Calculated properties

Crystal & Space group & Case & Theory & Remark & Result \\
\hline
hexagonal CrRu3 (0001) surface & P6_3/mmc & 6.3 Å thick & MGGAC & doubtful & density of states within about 0.2 eV of the Fermi level 0.822 states/eV per atom; spin polarisation near the Fermi level 3.67 %; largest spin moment on one atom 3.075 μB \\
ZrPd3 & I4/mmm & (100) surface, 5.9 Å film & r2SCAN meta-GGA & - & density of states within about 0.2 eV of the Fermi level 0.688 states/eV per atom \\
CaSe6Sn4 & - & thin film exposing the (100) face, ~9 Å thick, indexed on the ordered crystal's axes, outermost Se replaced by S & r2SCAN meta-GGA & - & density of states within about 0.2 eV of the Fermi level 0.403 states/eV per atom \\
hexagonal Cu2V (11-20) surface & P6/mmm & 8.3 Å thick & r2SCAN meta-GGA & - & density of states within about 0.2 eV of the Fermi level 1.016 states/eV per atom \\
IrCo4Pt & P-3m1 & - & r2SCAN meta-GGA & - & density of states within about 0.2 eV of the Fermi level 0.921 states/eV per atom; spin polarisation near the Fermi level -64.89 %; largest spin moment on one atom 2.043 μB \\
monoclinic Mn2Ni4Zn3 (001) surface & C2/m & 14.7 Å thick & HISS & - & density of states within about 0.2 eV of the Fermi level 0.288 states/eV per atom; spin polarisation near the Fermi level -16.89 %; largest spin moment on one atom 4.158 μB \\
monoclinic AgCu9 (010) surface & C2/m & 5.4 Å thick & DFT (PBEsol) & doubtful & density of states within about 0.2 eV of the Fermi level 0.363 states/eV per atom \\
ZrIr2Zn & Fm-3m & (110) surface, 6.6 Å film & r2SCAN meta-GGA & doubtful & density of states within about 0.2 eV of the Fermi level 0.591 states/eV per atom \\
tetragonal AlIn8 (100) surface & I4/mmm & 20.3 Å thick & HISS & - & density of states within about 0.2 eV of the Fermi level 0.402 states/eV per atom \\
tetragonal Rh2SnY & I4/mmm & - & r²SCAN+SOC & - & density of states within about 0.2 eV of the Fermi level 0.378 states/eV per atom; mean Fermi velocity 5.666 10⁵ m/s \\
Sn2HgBi2 & P4/mbm & - & HSEsol+SOC & doubtful & density of states within about 0.2 eV of the Fermi level 0.402 states/eV per atom \\
orthorhombic C5MoTa2Zr2 (010) surface & Imm2 & 9.0 Å thick & HISS & - & density of states within about 0.2 eV of the Fermi level 0.228 states/eV per atom \\
NiPtBi2 & P-3m1 & (11-20) surface, 8.5 Å film & r2SCAN meta-GGA & - & density of states within about 0.2 eV of the Fermi level 0.534 states/eV per atom \\
alpha-elemental chromium & - & - & HSE12s & - & density of states within about 0.2 eV of the Fermi level 0.408 states/eV per atom; mean Fermi velocity 7.526 10⁵ m/s \\
HfZrCuSi4 & Cmcm & (001) surface, 9.1 Å film & r2SCAN meta-GGA & - & density of states within about 0.2 eV of the Fermi level 0.424 states/eV per atom \\
Ir2Mo & - & thin film exposing the (001) face, thickness ≈ 11 Å, indexed as {0001} in the underlying hexagonal cell & TM & - & density of states within about 0.2 eV of the Fermi level 0.892 states/eV per atom \\
tetragonal AuHf2Ni2 (100) surface & P4/mbm & 10.4 Å thick & r2SCAN meta-GGA & - & density of states within about 0.2 eV of the Fermi level 0.583 states/eV per atom \\
Hf2Au3 & - & (110) film, about 7 Å thick, with Hg for the outermost Au & DFT-LDA & - & density of states within about 0.2 eV of the Fermi level 1.148 states/eV per atom \\
orthorhombic CaIn2Pd (001) surface & Cmcm & 11.6 Å thick & DFT (PBEsol) & - & density of states within about 0.2 eV of the Fermi level 0.565 states/eV per atom \\
La2In & Pnma & (001) surface, 14.6 Å film & r2SCAN meta-GGA & - & density of states within about 0.2 eV of the Fermi level 1.109 states/eV per atom \\
orthorhombic Ag2InMg8 (010) surface & Imm2 & 7.1 Å thick & v2-sregTM & - & density of states within about 0.2 eV of the Fermi level 0.344 states/eV per atom \\
hexagonal GdPdSb & P6_3mc & - & r2SCAN meta-GGA & - & density of states within about 0.2 eV of the Fermi level 0.114 states/eV per atom; spin polarisation near the Fermi level 58.38 %; largest spin moment on one atom 7.086 μB \\
tetragonal GaRhZr4 (100) surface & I422 & 9.9 Å thick & r²SCAN+D3(BJ)+SOC & - & density of states within about 0.2 eV of the Fermi level 0.958 states/eV per atom \\
Mo3Pd2N & P4132 & (001) surface, 5.1 Å film & DFT (PBEsol) & - & density of states within about 0.2 eV of the Fermi level 1.072 states/eV per atom \\
hexagonal Mg6Y2Zr (11-20) surface & P6/mmm & 8.9 Å thick & r²SCAN+rVV10 & - & density of states within about 0.2 eV of the Fermi level 1.130 states/eV per atom \\
tetragonal YC2 & I4/mmm & - & r²SCAN+rVV10 & - & density of states within about 0.2 eV of the Fermi level 0.241 states/eV per atom; mean Fermi velocity 9.712 10⁵ m/s \\
hexagonal AlHf4N2Zn & P-6m2 & - & MS0 & - & density of states within about 0.2 eV of the Fermi level 0.283 states/eV per atom \\
PdNiCu4 & - & (110) film, about 9 Å thick, with Au for the outermost Cu & HSE06 hybrid DFT & - & density of states within about 0.2 eV of the Fermi level 0.315 states/eV per atom \\
tetragonal Cu2LuSi2 (100) surface & I4/mmm & 7.7 Å thick & r²SCAN+SOC & doubtful & density of states within about 0.2 eV of the Fermi level 0.421 states/eV per atom \\
SnPtSSe3 & Cm & - & rev-vdW-DF2 & - & density of states within about 0.2 eV of the Fermi level 0.062 states/eV per atom \\
F3InLi & - & thin film exposing the (001) face, ~13 Å thick, indexed on the ordered crystal's axes, outermost In replaced by Ga & DFT (PBEsol) & - & density of states within about 0.2 eV of the Fermi level 0.341 states/eV per atom \\
trigonal CoFe2Ni3 (10-10) surface & P-3m1 & 4.3 Å thick & r²SCAN+SOC & - & density of states within about 0.2 eV of the Fermi level 1.056 states/eV per atom; largest spin moment on one atom 3.059 μB; largest orbital moment on one atom, in size 0.083 μB \\